compound; symmetry; functional; remark; formation energy [eV/atom]
Mg2Bi2O7; C2/m, No. 12; SevenNet-0 (machine-learned potential); -; -1.40
BiSeBr; Pnma, No. 62; PBE+D3(BJ); -; -0.66
NaBaZrBiO6; F-43m; DFT-PBE; -; -2.17
CsW2C6; Fd-3m, No. 227; DFT-PBEsol; doubtful: it includes the strain energy of another functional's geometry; 1.72
NbNH; Pmn21; SevenNet-0 (machine-learned potential); -; -0.54
AlZn; P-6m2; DFT-PBE; -; 0.06
InGaAs2; P4/mmm, No. 123; DFT-PBE; -; 0.12
Cr2PtSe2Te4; P3m1, No. 156; DFT-PBE; doubtful: it includes the strain energy of another functional's geometry; -0.33